formula	space group	functional	remark	bulk modulus K [GPa]
Sn2SiGeO8	Immm	MACE-MPA-0 (machine-learned potential)	-	204
rhombohedral GeI2 (germanium(II) iodide)	R-3m	DFT-LDA	-	20
monoclinic HfGeSiN4	Cc	PET-OMAD-S (machine-learned potential)	-	178
rhombohedral Sn2CoMnO6	R3	rigid-ion Morse (force field)	not the ground state	145
tetragonal BiSi2NbO8	I-4m2	SevenNet-0 (machine-learned potential)	-	183
monoclinic Ga2Mg4Ag2Se7S	Pm	PET-MAD-S 1.6 (machine-learned potential)	-	51
monoclinic NbTaY6O14	C2/m	MACE-MPA-0 (machine-learned potential)	-	158
monoclinic Zr2Hf3S10	C2/m	SevenNet-l3i5+D3(BJ) (machine-learned potential)	-	44
rhombohedral Zn3HgCdS5	R3m	DFT (PBEsol)	-	69
trigonal NbTaCN	P3m1	PET-OMat-S (machine-learned potential)	-	302
rhombohedral GaIn2AlO6	R3	SevenNet-l3i5 (machine-learned potential)	-	182
cubic Al2MgSe4	Fd-3m	SevenNet-l3i5 (machine-learned potential)	-	65
trigonal CuCo	P-3m1	EAM (force field)	-	145
cubic SnSi3C4	P-43m	PET-OMat-S (machine-learned potential)	-	180
cubic Hg4TeSe3	P-43m	DFT (PBEsol)	-	49
rhombohedral Ga7AsP3Sb3	R3	PET-OMAD-S (machine-learned potential)	-	62
trigonal Sn3S5Se	P3m1	PBE+D3(BJ)	-	35
monoclinic NbTiO4	P2_1/c	MACE-MPA-0 (machine-learned potential)	-	191
PtPd3Ni2Si3	Amm2	DFT (PBEsol)	-	212
orthorhombic Ti5NiBPb2	Amm2	MACE-MPA-0 (machine-learned potential)	-	113
monoclinic ThS3	P2_1/m	rVV10	-	37
monoclinic BiSbS2Te	P2/m	PET-MAD-S 1.6+D3(BJ) (machine-learned potential)	-	37
rhombohedral Al2GaInO6	R3	SevenNet-0 (machine-learned potential)	-	192
orthorhombic NiFe3P2	Pmn2_1	PET-OMat-S (machine-learned potential)	-	211
monoclinic YCdO2Br	P2_1/m	DFT (PBEsol)	-	52
cubic Rb3CsH4	Pm-3m	SevenNet-0+D3(BJ) (machine-learned potential)	-	15
triclinic WTa2HfO8	P-1	PET-OMat-S (machine-learned potential)	doubtful: it relaxed to a cell whose proportions differ from the given one's by over 8%	206
monoclinic CuCo2	P2/m	EAM (force field)	-	161
monoclinic Pb2Si4C5Ge	Cm	PET-OMAD-S (machine-learned potential)	-	61
monoclinic VWTiHfO8	Pm	MACE-MPA-0 (machine-learned potential)	-	108
monoclinic AlInSe3	Cc	DFT (PBEsol)	-	27
ScZnAlO4	R3m	SevenNet-0 (machine-learned potential)	-	166